Simulation summary

Task: estimate the GGA-PBE result for ZrV4Ni5Sn5 [R3m].
Answer: net magnetization 0.26 Bohr magnetons per atom